hexagonal lanthanum sesquioxide [P-3m1, no. 164], complex of a vacant La site and N at the O position (Va_La–N_O), charge +4, at a 4-fold site of O, C1 symmetry, local vibrational mode: the 6th highest of 6, mostly of atoms other than the defect's N
functional: r²SCAN
remark: its lab check passed, but had no case like this
isotope shift of the harmonic wavenumber (¹⁵N in place of ¹⁴N at the defect's N): -1.7 cm-1

elementary step SiH4* → SiH3* + H* on TaSi2(10-12) (Si termination) with CH3 pre-adsorbed at 7.9 per nm², supercell area of 1.53 nm²
functional: RPBE//rev-vdW-DF2
remark: the surface itself rearranges; the layer rearranges into a higher form than its reference, and a lower one may exist; it may split as it lands; the layer has a lower arrangement that the search missed; the reactant is unbound in this method, so this means little
activation barrier from the adsorbed reactant: 0.23 eV

near-interface arsenic vacancy in the Al2O3/In-terminated InAs(001) stack, 2.0 Å into the InAs from interface 1, the upper cation-terminated (001) face of InAs against Al2O3, site bonded to 4 In
functional: HISS
remark: one site in one model; a metastable level in HSE06; includes a wider rearrangement of the stack; the defect moves or rebonds away from this site; not converged with the cell's size; the same calculation in HSE06 missed its lab check
transition level above valence band of InAs (+3/+2): 0.54 eV

IrO2 [P42/mnm], I migration by the interstitial mechanism
functional: RPBE on rescaled r²SCAN geometries
remark: not checked against measurements; the small cell strains the interstitial, raising its energy; in at least one functional the barrier is too small to resolve; reaching this path from the most stable site may cost more
migration barrier for diffusion along [001] (without zero-point energy): 0.38 eV
migration barrier for diffusion along [001] (with zero-point energy from r2SCAN): 0.37 eV

AbC AbC-stacked PtSSe/ZrS2 heterobilayer with PtSSe on top, ordered Se-Pt-S from the bottom, atomic planes listed from the bottom, A/B/C for anions, layers strained to share one in-plane unit cell
functional: optB86b-vdW
remark: not checked against measurements
electrostatic potential step (vacuum above minus below): -635.1 mV
interlayer shear mode of rigid layers: 21.0 cm-1
interlayer breathing mode of rigid layers: 34.3 cm-1

the reaction WF6* + SiH3* → WF5* + SiH3F* on W(110)
functional: rev-vdW-DF2
remark: this method missed its lab check; an adsorbed state has a lower form, perhaps behind a barrier; DFT didn't follow the whole path; the top lies below the separated reactants or products
activation barrier from the separately adsorbed reactants: -0.01 eV

amorphous indium gallium oxide with an atomic In:Ga ratio of 1:5, O atom (bonded to 3 Ga; to 4 Ga without the defect; 1.79 Å from the defect) at an O vacancy with one H 2.9 Å away (charge -1; as H on metal; the missing O was bonded to 4 Ga; the metals nearest to the vacant site are Ga at 1.4 Å, Ga at 1.5 Å, Ga at 2.4 Å, Ga at 3.5 Å and Ga at 3.8 Å)
functional: LAK on r²SCAN geometries
remark: such values missed their lab check; a learned potential made the glass; metals trap two of the electrons, and in HSE06 such forms are almost never as stable as charge +1
quadrupole coupling C_Q of ¹⁷O: 4.33 MHz

tetragonal (P42/nmc) ZrO2 co-doped with 3.12 at.% Ba and 3.12 at.% W (cation basis), zero pressure, one Zr30BaWO64 SQS
functional: r²SCAN+rVV10
mean Bader charge of Ba: 1.53 e
mean Bader charge of Zr: 2.69 e
mean Bader charge of W: 3.10 e
mean Bader charge of O: -1.33 e

interstitial phosphorus just below the titanium (0001) surface, P coverage of 1.9 atoms/nm², most favorable site 2.15 to 4.3 Å beneath the surface
functional: rev-vdW-DF2
remark: magnetic, but relaxed without spin; a whole plane shifted sideways, so it may depend on the slab's size
vibrational frequency of P in the fixed host (lowest of three modes): 268 cm⁻¹
vibrational frequency of P in the fixed host (middle of three modes): 346 cm⁻¹
vibrational frequency of P in the fixed host (highest of three modes): 389 cm⁻¹

shorted thin-film capacitor of wurtzite-structured Ga0.67Sc0.33N(0001) with Al-terminated IrAl(001) as top and bottom electrodes, 8 cation monolayers, alloy ordered with zigzag chains of the minor cation, misfit taken up by straining the CsCl-type IrAl, atomically abrupt interfaces, no domain walls
functional: RPBE on r²SCAN+rVV10 geometries
remark: not checked against measurements
out-of-plane electric field in the film (negative if it opposes the polarization): 6.4 MV/cm

molybdenum monophosphide [P-6m2, no. 187], interstitial Ge (Ge_i) diffusion
functional: r²SCAN
Bader charge of Ge (at the transition state): -0.07 e
magnetic moment of Ge (at the transition state): 0 μB
relaxation volume (at the transition state): 18.6 Å³
shortest Ge-P distance (at the transition state): 2.27 Å
shortest Ge-Mo distance (at the transition state): 2.44 Å

Cu_Ta at the (11-21) twin boundary of WC-type TaN, Ta substitutional site, 2.1 Å off the boundary plane, 1 solute/0.66 nm²
functional: r²SCAN
remark: not checked against measurements
segregation energy from a substitutional site in bulk TaN (negative if bound): -0.88 eV